Computed values

Calculations on hexagonal ZnKP [P6$_{3}$/mmc] with r2SCAN meta-GGA yield a density of 3.11 g/cm³, an energy above competing phases of -106 meV/atom and a cohesive energy of 2.50 eV/atom. Calculations on Os2TaAl [Fm-3m] with r2SCAN meta-GGA yield a volume of 15 Å³/atom. Calculations on hexagonal PbPtAc [P-62m] with r2SCAN meta-GGA yield a shear modulus of 36 GPa and a Young's modulus of 93 GPa. With HSE06 hybrid DFT, we obtain for tetragonal Ga$_{2}$MgTe$_{4}$ [I-4] a formation energy of -0.6 eV/atom. Calculations on MnRhPdGa [I-4m2] with r2SCAN meta-GGA yield a formation energy of -0.7 eV/atom. With HSE06 hybrid DFT, we obtain for rhombohedral SnNaP [R3m] a calculated least direct gap of 2.00 eV. Calculations on tetragonal GaAu$_{2}$Sc [P4/mmm] with r2SCAN meta-GGA yield a formation energy of -0.5 eV/atom. With r2SCAN meta-GGA, we obtain for tetragonal Au$_{2}$Ca$_{5}$Sb [I4/mcm] a volume of 29 Å³/atom. With r²SCAN+U, we obtain for Ba2NiIrO6 [P3m1] (remark: the crystal is unstable) an energy to give off O2 of 3.59 eV per molecule. Calculations on Ag3TaTe2Se2 [Cmm2] with an optimally tuned hybrid with spin-orbit coupling yield a calculated band gap of 2.3 eV. With r2SCAN meta-GGA, we obtain for a (11-20)-oriented surface of trigonal AlGa$_{2}$P$_{3}$ [P3m1] a surface energy of 0.9 J/m2. With HSE06 hybrid DFT, we obtain for garnet-type Zn$_{3}$Ca$_{3}$Te$_{2}$O$_{12}$ a calculated band gap of 4.2 eV.